At the DFT (r2SCAN) level, a magnesium atom occupying a copper lattice site in LiLa$_2$CuO$_2$S$_2$ in P$\bar{4}$m2 (site fraction 1/4) shows a ΔE$_{sub}$ of 0.43 eV.

According to DFT (r2SCAN), a cobalt atom occupying an iridium lattice site in Ba$_6$IrPt$_2$ in R$\bar{3}$ (site fraction 1/4) has a ΔE$_{sub}$ of 2.21 eV.

At the r²SCAN+rVV10 level, a manganese atom occupying a cadmium lattice site (site 1 of 6) in Cd$_8$S$_5$SeTe$_2$ in Pmm2 (site fraction 1/16) (remark: doubtful: it includes the strain energy of another functional's geometry) shows a ΔE$_{sub}$ of -0.38 eV.

At the DFT (LDA) level, Zn substituting for Ga in a sheet of RhGaSe3 (1 in 4) (remark: doubtful: it includes the strain energy of another functional's geometry) shows a ΔE$_{sub}$ of 0.77 eV.